Simulation summary

## monoclinic ZrO2 (P21/c), Co on Zr's site
DD-RSH-CAM results
remark: this charge state isn't settled
d_min(Co–O), q = +3: 1.77 Å
magnitude of the Co displacement from its lattice site for defect charge +3: 0.64 Å

## rhombohedral YOF (R3̄m), Co_Y
DFT-HSE06 results
d_min(Co–O), q = -2: 1.96 Å
magnitude of the Co displacement from its lattice site for defect charge -2: 0.96 Å
d_min(Co–O), q = -3: 2.01 Å
magnitude of the Co displacement from its lattice site for defect charge -3: 1.22 Å

## ZrPbO₃ (Pbam), Co_Pb, lattice site 4g, 4 bonds to O averaging 2.50 Å
DFT-r2SCAN results
d_min(Co–O), q = 0: 1.86 Å
magnitude of the Co displacement from its lattice site for defect charge 0: 1.38 Å
d_min(Co–O), q = -1: 1.92 Å
magnitude of the Co displacement from its lattice site for defect charge -1: 1.37 Å
d_min(Co–O), q = -2: 1.95 Å
magnitude of the Co displacement from its lattice site for defect charge -2: 1.49 Å